Simulation summary

1. In3Li2Ge3 (I-4m2): PBEsol G-modulus 26 GPa, modulus of elasticity 65 GPa
2. HfMgSb2O8 (Cmmm): r2SCAN G-modulus 103 GPa, modulus of elasticity 260 GPa
3. BeSc4SiS3 (P3m1): r2SCAN G-modulus 70 GPa, modulus of elasticity 171 GPa
4. gadolinium disilicate (C2/m): r2SCAN G-modulus 55 GPa, modulus of elasticity 146 GPa
5. Ti2AlO (P63/mmc): r2SCAN G-modulus 109 GPa, modulus of elasticity 268 GPa
6. Sn11As4 (F-43m): r2SCAN+rVV10 G-modulus 22 GPa, modulus of elasticity 57 GPa
7. NiRaO3 (R-3m): r2SCAN G-modulus 63 GPa, modulus of elasticity 159 GPa
8. TaZrC2 (P4/nmm): r2SCAN G-modulus 209 GPa, modulus of elasticity 503 GPa
9. Lu5Pb3Ge (C2/m): r2SCAN G-modulus 35 GPa, modulus of elasticity 90 GPa
10. GaZnLi (P6_3/mmc): r2SCAN G-modulus 31 GPa, modulus of elasticity 77 GPa
11. Nb5C4N (I4/m): r2SCAN G-modulus 199 GPa, modulus of elasticity 490 GPa
12. GeNbTe3 (P3m1): r2SCAN+D4 G-modulus 20 GPa, modulus of elasticity 49 GPa
13. ZrCu (P4/nmm): r2SCAN G-modulus 49 GPa, modulus of elasticity 129 GPa [expt.: ZrCu (amorphous): shear modulus = 28.7 GPa (ultrasonic velocity), Young's modulus = 85.3 GPa (293 K)]
14. Cu3GaTe4 (I-42m): r2SCAN+rVV10 G-modulus 15 GPa, modulus of elasticity 41 GPa
15. Al11Mg4Ge4BN20 (P1): r2SCAN G-modulus 116 GPa, modulus of elasticity 290 GPa
16. Al5O3(PO4)3 (C2): r2SCAN G-modulus 39 GPa, modulus of elasticity 93 GPa
17. NiLaSrH5 (P2_1/m): r2SCAN G-modulus 33 GPa, modulus of elasticity 84 GPa
18. ScInS2 (R-3m): r2SCAN+rVV10 G-modulus 31 GPa, modulus of elasticity 79 GPa
19. RhGeTe (Pbca): r2SCAN G-modulus 78 GPa, modulus of elasticity 191 GPa
20. Tl6ZnCs6Ge6 (R-3m): r2SCAN G-modulus 4 GPa, modulus of elasticity 11 GPa
21. 211 MAX phase AlZr2C: r2SCAN G-modulus 98 GPa, modulus of elasticity 235 GPa
22. LuMn3B2 (P6/mmm): r2SCAN G-modulus 114 GPa, modulus of elasticity 273 GPa
23. Nb3Bi (Pm-3n): r2SCAN G-modulus 70 GPa, modulus of elasticity 184 GPa
24. CuB2P5 (I-42m): r2SCAN G-modulus 105 GPa, modulus of elasticity 249 GPa